Calculated properties

Crystal & Symmetry & Functional & Result \\
\hline
Mn₃PdAl₄ intermetallic & Pmmm, orthorhombic & r²SCAN & occupation n_3d per Mn atom 5.8; occupied Mn 3d band centre relative to E_F -2.45 eV; occupation n_4d per Pd atom 9.3; occupied Pd 4d band centre relative to E_F -4.17 eV; occupation n_3p per Al atom 2.4; occupied Al 3p band centre relative to E_F -3.86 eV \\
strontium lanthanum iridium oxide Sr₂LaIrO₆ & C2/m, monoclinic & r²SCAN shifted to the HSE06 gap & calculated energy difference ΔE (absorption onset minus band gap) 0.17 eV; direct absorption edge (α = 10 μm⁻¹) 2.44 eV; α_direct at λ = 589 nm 3.1 per μm; ideal solar conversion efficiency of a 0.5 micron thick PV cell without phonon-assisted absorption 23.5 % \\